Calculations on a surface W atom (bonded to H and 10 W; level with the adsorbate-free surface's top heavy atom; one of 2 alike) beside reacted HBr (split into Br (on W) and H (on W)) on uncovered (110) face of tungsten (coverage 0.88 per nm²) with r2SCAN+rVV10 (remark: other products may be lower) yield a tungsten–hydrogen bond length of 1.90 Å, a minimum bond distance r_min(W–W) of 2.69 Å and a maximum bond distance r_max(W–W) of 3.17 Å.